the magnesium cobalt oxide MgCoO3 (Pnma) was studied in r2SCAN+U, where its site-projected magnetic moment of Co equals 0.95 μB.
Within r²SCAN, intermetallic Ni3IrZn (P21/c) is found to have a site-projected magnetic moment of Ir of 0.41 μB.
Within r²SCAN, the cerium titanium germanide CeTiGe (P4/nmm) is found to have a site-projected magnetic moment of Ce of 1.10 μB, a site-projected magnetic moment of Ti of 0.76 μB and a site-projected magnetic moment of Ge of -0.06 μB.
intermetallic Ni15PdZn4 (P4/mmm) was studied in r²SCAN, where its site-projected magnetic moment of Pd equals 0.23 μB.